Nb4AsP3 (Cm, no. 8), neutral vacancy on the phosphorus sublattice (site 2 of 3), 24-atom cell, from the pure elements; AM05 (remark: doubtful: it includes the strain energy of another functional's geometry); E_form 4.76 eV
TaHf3Se7Te (P3m1, no. 156), neutral vacancy on the selenium sublattice (site 7 of 7), 36-atom cell, from the pure elements; SevenNet-l3i5 (machine-learned potential) (remark: doubtful: it includes the strain energy of another functional's geometry); E_form 2.88 eV
TlBiSe2 (thallium bismuth selenide) (R-3m, no. 166), neutral bismuth on the thallium site, 28-atom cell, from the pure elements; DFT (PBE) (remark: doubtful: it includes the strain energy of another functional's geometry); E_form 0.84 eV
Mg2HgZn2Te5 (Cm), neutral Mg interstitial, 30-atom cell, from the pure elements; DFT-LDA (remark: doubtful: it includes the strain energy of another functional's geometry); E_form 0.51 eV